{"compound": "amorphous 3:2:1 indium-gallium-zinc oxide", "system": "O atom (bonded to 2 In and 2 Ga at 2.10 to 2.32 Å), defect-free, melt-quenched sample 5", "method": "LAK on r2SCAN geometries", "remark": "such values missed their lab check; a learned potential made the glass", "quadrupole coupling C_Q of ¹⁷O [MHz]": 2.17}
{"compound": "an intermediate of the gas-phase ligand exchange Ru(MeCp)2 + AlCl3 → Ru(MeCp)Cl + Al(MeCp)Cl2", "system": "singlet, with both the old and the new bonds", "method": "PBE0-D3(BJ)//ωB97X-D3(BJ)", "remark": "not checked against measurements", "enthalpy at 298 K relative to the separated reactants [kJ/mol]": 59.1}
{"compound": "S on C's site with added H near the interface of SiO2 on 4H-SiC(11-20)", "system": "2.2 Å into the 4H-SiC from interface 1", "method": "hybrid DFT (HSE06)", "remark": "one site in one model; includes a wider rearrangement of the stack; this method missed its lab check", "transition level above valence band of 4H-SiC (+2/+1) [eV]": 0.10}
{"compound": "α-cristobalite SiO2(101) surface with 4.9 single silanol groups per nm²", "system": "band of the O-H stretch of weakly hydrogen-bonded OH bonded to Hf and Si (mixed with the O-H stretch of hydrogen-bonded OH bonded to Si; one mode per cell) at the reacting site after the step O-HfCl3* + Me2NNH2 → O-HfCl2(NHNMe2)* + HCl (earlier: HfCl4 binds at O-H and loses Cl as HCl), 1.6 nm² surface cell", "method": "DFT (PBEsol)", "remark": "the product may have lower forms", "mean length of the stretching bonds [Å]": 0.981}
{"compound": "bare Mo(110)", "system": "ordered monolayer of the sulfonic acid C6H6O3S (R-SO3H → RSO3* + ½ H2, R = phenyl), 4.09 molecules per nm², 2 per cell", "method": "rev-vdW-DF2", "remark": "this kind of calculation missed its lab check", "monolayer thickness (from the uncoated surface's top atom to the molecules', not counting H) [Å]": 7.2}
{"compound": "N2H4* → 2 NH2* on CO-precovered Ir(111) (7.8 CO/nm²)", "system": "supercell area of 1.03 nm²", "method": "rev-vdW-DF2", "remark": "not checked against measurements; the layer rearranges into a higher form than its reference, and a lower one may exist", "reaction energy (each species adsorbed separately) [eV]": -0.70}
{"compound": "near-interface O vacancy in a-SiO2/β-Ga2O3(-201)", "system": "1.0 Å into the β-Ga2O3 from interface 1, at a site bonded to 3 Ga + 1 Si", "method": "DFT (r2SCAN)", "remark": "one site in one model; one charge is only metastable; not converged with the cell's size; the same calculation in HSE06 missed its lab check", "transition level above valence band of β-Ga2O3 (+2/+1) [eV]": 3.03}
{"compound": "atomic N adsorbed on hydroxylated α-Al2O3(0001), with 5.1 terminal OH and 5.1 bridging OH per nm²", "system": "θ = 0.73 nm⁻²", "method": "r2SCAN+rVV10", "remark": "at best metastable, as a reacted form is lower in r2SCAN+rVV10", "shortest hydrogen bond (O-H···N, from the surface's H to the acceptor) [Å]": 2.29}